RPBE//r2SCAN+rVV10 gives the reaction Mo(CO)6 → Mo(CO)5* + CO on TiN(111), with a full layer of F in the places of the next N (0.93 nm² cell) (remark: r2SCAN+rVV10 missed its lab check on barriers; the saddle may be that of another motion) a reaction barrier from the adsorbed state of 1.72 eV and an apparent activation energy relative to the separated reactants of 1.98 eV.

r2SCAN+rVV10 predicts that the etch step (*O)SiF3 + H2S(g) → *OH + SiF3(SH)(g) (H2S breaking the last Si-O back bond; once the site has reacted with 2 HF) on amorphous SiO2 with 4.1 OH per nm² (at the Si that starts bonded to F at 1.56, F at 1.57, F at 1.57 and O at 1.60 Å, whose 1.60 Å bond breaks, 1.45 nm² cell) (remark: this method missed its lab check on barriers; one patch of a glass that a learned potential made; one site of one small amorphous model; the surface is metastable, as it has a lower form) has an activation energy E$_a$ with respect to the adsorbed reactant state of 1.50 eV, an E$_{TS}$ (relative to separated reactants) of 1.08 eV and a backward activation energy E$_a$,b (adsorbed products as reference) of 0.69 eV.